DFT results

Task: estimate the HSE06@PBE result for a Ge4Si(100) slab in C2/m (H-capped slab of thickness 5.7 Å).
Answer: electron affinity 3.05 eV

Q: What does MACE-MPA-0+D3(BJ) (machine-learned potential) give for CdMg2ZnO4 in Amm2?
A: The volume is 13.6 Å³/atom.

Q: What does SCAN give for a Ga2PAs(100) slab in C2/m (13.1-Å-thick slab)?
A: The ionization potential is 4.78 eV.

Q: What does PBE give for a Ge_Ga center (site 5 of 5) in Ga5Al3As8 in P3m1 (site fraction 1/15) (remark: doubtful)?
A: The substitution energy is 1.10 eV.

Task: estimate the PBE0@PBE result for a TlBiSeTe(11-20) slab in R3m (8.7-Å-thick slab).
Answer: electron affinity 3.26 eV

Q: What does PBEsol give for a neutral V_Sb center in In4SbAs3 in P-43m (calculated in a cell of 32 atoms) (remark: doubtful: the moment doesn't fit the electron count, so bands are partly filled on this k-mesh)?
A: The net spin moment of the cell is 0.738 μB and the largest spin moment on one atom is 0.040 μB.

Task: estimate the SCAN result for an InGaAlN3(001) slab in P21 (9.8-Å-thick slab).
Answer: ionization potential 6.28 eV

Task: estimate the PBE result for a neutral Ag vacancy (site 1 of 2) in Ag2ReTcO8 in I-4 (24-atom cell).
Answer: net spin moment of the cell 1 μB and largest spin moment on one atom 0.209 μB

Task: estimate the MACE-MPA-0+D3(BJ) (machine-learned potential) result for GaAlSb2 in R3m.
Answer: volume 28.8 Å³/atom

Task: estimate the PBEsol result for the (001) surface of InGaBi2 in P-4m2 (9.5 Å film) (remark: doubtful: it includes the strain energy of another functional's geometry).
Answer: surface energy 0.32 J/m2

Q: What does r2SCAN give for a Sb_Ge center (site 4 of 5) in PbGe7 in Pmm2 (site fraction 1/28)?
A: The lattice constant a is 4.132 Å, the lattice constant b is 8.363 Å, the lattice constant c is 5.893 Å, the mean distance from the doped site to its 4 nearest neighbours is 2.774 Å and the change in volume per atom is 2.304 %.

Task: estimate the PET-MAD-S 1.6 (machine-learned potential) result for a neutral Hf_Pt center in a sheet of HfZrPtS6 (relative to the pure elements, supercell of 36 atoms).
Answer: formation energy -4.84 eV

Q: What does LDA give for a Sb_S center (site 4 of 5) in a sheet of Nb2W2MoS10 (site fraction 1/20) (remark: doubtful)?
A: The work function is 5.79 eV.

Q: What does r2SCAN give for a neutral V_Zn center (site 1 of 2) in 4H-ZnS (calculated in a cell of 32 atoms) (remark: doubtful: the moment doesn't fit the electron count, so bands are partly filled on this k-mesh)?
A: The net spin moment of the cell is 1.671 μB and the largest spin moment on one atom is 0.245 μB.

Q: What does PBE give for TiW2B6 in R-3m?
A: The density of states within about 0.4 eV of the Fermi level is 0.397 states/eV per atom.

Q: What does HSE06@PBE give for a two-dimensional (2D) nanosheet of InAlSe2 (remark: doubtful)?
A: The ionization potential is 6.41 eV.

Task: estimate the BLYP result for an IrCu(11-20) slab in R-3m (8.0-Å-thick slab).
Answer: theoretical band gap 0.00 eV

Q: What does HSE06@PBE give for gamma-InSe in R3m?
A: The theoretical band gap is 0.85 eV.
As measured, InSe (R3m) has a band gap of 1.26 eV (γ, single crystal, 300 K, direct).

Task: estimate the PBE result for a Ni(111) slab (10.0-Å-thick slab).
Answer: density of states within about 0.2 eV of the Fermi level 1.669 states/eV per atom, spin polarisation near the Fermi level -80.01 % and largest spin moment on one atom 0.720 μB

Task: estimate the r2SCAN result for fluorite-type PtAl2.
Answer: density of states within about 0.4 eV of the Fermi level 0.374 states/eV per atom

Task: estimate the revPBE result for Ti4CoIrNi2Si4 in Pm (remark: doubtful: it includes the strain energy of another functional's geometry).
Answer: formation energy -0.84 eV/atom

Task: estimate the PBEsol result for a EuTe(001) slab in Fm-3m (6.4-Å-thick slab).
Answer: surface energy 0.40 J/m2

Q: What does PBEsol give for Zn6SSe5 in P1?
A: The lattice constant a is 3.948 Å, the lattice constant b is 6.483 Å and the lattice constant c is 10.44 Å.

Task: estimate the LDA result for an InGaSb2(010) slab in Cm (5.7-Å-thick slab) (remark: doubtful).
Answer: density of states within about 0.2 eV of the Fermi level 0.403 states/eV per atom

Task: estimate the HSE06 result for a Cu2GaAlO4(11-20) slab in P-3m1 (7.4-Å-thick slab).
Answer: electron affinity 3.36 eV

Q: What does PBEsol give for a BaSeO3(010) slab in P21/m (11.3-Å-thick slab)?
A: The surface energy is 0.48 J/m2.

Q: What does PBEsol give for a N_O center in ZnO (doped with 25% nitrogen) (remark: doubtful)?
A: The net spin moment of the cell is 0.193 μB and the largest spin moment on one atom is 0.101 μB.

Task: estimate the PBEsol result for PbMgSe2 in R-3m.
Answer: formation energy -0.87 eV/atom

Task: estimate the PBE result for a Nb3Mo4(110) slab in C2/m (8.7-Å-thick slab).
Answer: work function 4.06 eV

Task: estimate the PBE result for a delta-WN(11-20) slab in P-6m2 (10.0-Å-thick slab).
Answer: density of states within about 0.2 eV of the Fermi level 0.471 states/eV per atom

Q: What does RPBE give for Si substituting for Al in Ga3AlAs4 in P3m1 (1 in 4) (remark: doubtful: it includes the strain energy of another functional's geometry)?
A: The substitution energy is 1.68 eV.

Task: estimate the PBE result for the (11-20) surface of Cd2HgSeTe2 in P3m1 (4.5 Å film) (remark: doubtful: it includes the strain energy of another functional's geometry).
Answer: surface energy 0.12 J/m2